At the rev-vdW-DF2//r²SCAN+rVV10 level, the reaction O-H* + SiMe2(C2H4CF3)(NMe2) → O-SiMe2(C2H4CF3)* + HNMe2 (SiMe2(C2H4CF3)(NMe2) = (dimethylamino)dimethyl(3,3,3-trifluoropropyl)silane) on amorphous HfO2 with 6.7 OH/nm² (1.19 nm² cell) (remark: r2SCAN+rVV10 missed its lab check on barriers; a higher saddle may lie on the way; one patch of a glass that a learned potential made) shows an activation barrier from the adsorbed state of 0.79 eV and a transition-state energy referenced to the reactants at infinite separation of -0.25 eV.
According to r²SCAN+rVV10, MoO2Br2 adsorbed on a full inhibitor layer of aniline (bound by aniline → C6H6N* + ½ H2; 2.7 per nm²) on clean (110) facet of W (1.48 nm² cell) has a shortest distance from the molecule's Mo to an inhibitor's N of 2.15 Å, a shortest O–W distance between the molecule and the surface (O in the molecule, W in the surface) of 1.91 Å, a height of the precursor Mo atom above the topmost heavy atom of the undisturbed layer of -1.0 Å and a net Bader charge on the adsorbed molecule of -0.80 e.
At the transition-state theory on r²SCAN+rVV10 level, MoCl5 adsorbed on a full inhibitor layer of acetone (bound by acetone → C3H5O* + ½ H2; 3.4 per nm²), less one molecule per cell, on TiN(100) (clean surface) (1.78 nm² cell, gas at 10 Pa) (remark: not checked against measurements; with estimated vibrations) shows a log10 of the equilibrium fractional coverage by the intact molecule at 400 °C, ignoring reactions of 0.0.
At the transition-state theory on rev-vdW-DF2//r²SCAN+rVV10 level, the reaction MoCl5 → MoCl4* + Cl* on clean (10-10) facet of Ru (0.92 nm² cell, gas at 10 Pa) (remark: this method missed its lab check on sticking probabilities; its electronic state is in doubt; r2SCAN+rVV10's magnetism here may be an artefact) shows an E_a(from adsorbed state, 250 °C) in the Arrhenius rate law of 0.23 eV, a log10 of the forward rate constant from the adsorbed state (s⁻¹) at 250 °C of 10.7 and a log10 of the probability of reaction per gas-surface collision at 250 °C of 0.0.
According to transition-state theory on r²SCAN+rVV10, the reaction O-H* + Si(NCO)4 → O-Si(NCO)3* + HNCO at a full inhibitor layer of (dimethylamino)trimethylsilane (bound by SiMe3(NMe2) + H* → SiC3H9* + C2H7N; 0.7 per nm²) on methylated amorphous SiO2 (a model of SiOCH), with 2.8 Si-CH3 and 1.4 OH per nm² (1.45 nm² cell, gas at 10 Pa) (remark: not checked against measurements; one patch of a glass that a learned potential made; the slab may have a lower form; with estimated vibrations) has an E_a(from adsorbed state, 250 °C) in the Arrhenius rate law of 1.70 eV, a log10 of the attempt frequency for reaction from the adsorbed state in s⁻¹ at 250 °C of 11.0, a log10 of the forward rate constant from the adsorbed state (s⁻¹) at 250 °C of -5.4, a log10 of the backward rate constant (s⁻¹) at 250 °C of -4.0, an E_A (Arrhenius) for volatile product desorption at 250 °C of 0.29 eV and a log10 of the pre-exponential of the product desorption step in s⁻¹ at 250 °C of 15.3.
At the transition-state theory on r²SCAN+rVV10 level, the reaction CoCp(CO)2 → Co(CO)2* + C5H5* (CoCp(CO)2 = dicarbonyl(cyclopentadienyl)cobalt) at a full inhibitor layer of aniline (bound by aniline → C6H6N* + ½ H2; 5.4 per nm²), less one molecule per cell, on bare Cu(111) (1.48 nm² cell, gas at 10 Pa) (remark: not checked against measurements; from a constrained structure, not a true saddle; the inhibitors move aside, over an unknown barrier; with estimated vibrations) shows a log10 of the attempt frequency for reaction from the adsorbed state in s⁻¹ at 250 °C of 12.6 and a log10 of the forward rate constant from the adsorbed state (s⁻¹) at 250 °C of -17.0.
At the transition-state theory on optB88-vdW//r²SCAN+rVV10 level, the reaction Ru(acac)2(CO)2 → RuC12H14O6* (in which the surface's Si-N bond parts; Ru(acac)2(CO)2 = bis(acetylacetonato)dicarbonylruthenium) on amorphous Si3N4 with 4.3 NH2 and 4.3 NH per nm² (2.33 nm² cell, gas at 10 Pa) (remark: r2SCAN+rVV10 missed its lab check on sticking probabilities; its edge-sharing tetrahedra may be unusually reactive; one patch of a glass that a learned potential made; the product can fall back, so it assumes a further step that takes 1 s; the slab has a lower form) shows a log10 of the net rate per site in s⁻¹ at 150 °C, ignoring competing reactions of -7.6, a log10 of the net rate per site in s⁻¹ at 250 °C, ignoring competing reactions of -7.5, a log10 of the net rate per site in s⁻¹ at 350 °C, ignoring competing reactions of -8.8 and a log10 of the net rate per site in s⁻¹ at 450 °C, ignoring competing reactions of -9.8.